At the r2SCAN+rVV10 level, In2SbTe in P4/mmm shows a shortest In–Sb bond length of 3.05 Å and a shortest In–Te bond length of 3.05 Å. According to r²SCAN, ZnCuIrMg in F-43m has a shortest Ir–Zn bond length of 2.62 Å, a shortest Mg–Cu bond length of 2.62 Å and a shortest Mg–Ir bond length of 2.62 Å. At the r2SCAN+U level, Cu(BF4)F in P4/n shows a shortest B–F bond length of 1.40 Å and a shortest Cu–F bond length of 1.87 Å. According to r²SCAN, Ta4NiSi in P4/mcc has a nearest-neighbour Ni–Ni distance of 2.45 Å, a nearest-neighbour Si–Si distance of 2.45 Å and a shortest Ta–Ni bond length of 2.60 Å. At the r2SCAN+rVV10 level, CuSr8N2 in C2/m shows a shortest Sr–N bond length of 2.36 Å and a shortest Sr–Cu bond length of 3.03 Å. According to r²SCAN, CoIr2 in P-62m has a shortest Co–Ir bond length of 2.51 Å. At the r²SCAN level, ZnTi4C2As in P-6m2 shows a shortest Ti–C bond length of 2.12 Å, a shortest Ti–As bond length of 2.63 Å and a shortest Ti–Zn bond length of 2.86 Å. At the r²SCAN level, Y2CoSe in Cmcm shows a nearest-neighbour Co–Co distance of 2.27 Å, a shortest Y–Co bond length of 2.86 Å and a shortest Y–Se bond length of 2.86 Å.